First-principles data

Crystal; Symmetry; Case; Method; Remark; Surface energy [J m⁻²]
Na2NiRh3Si4; Pmm2; (001) facet, spin polarization neglected; r2SCAN+rVV10; -; 0.43
Au3Mg; I4/mmm; (116) facet; r2SCAN; -; 1.00
Ag12Ge6OS12; P1; (131) surface; r2SCAN; may be polar; 0.43
Mg38S6Se31Te; P-6; (12-30) facet; r2SCAN; -; 0.72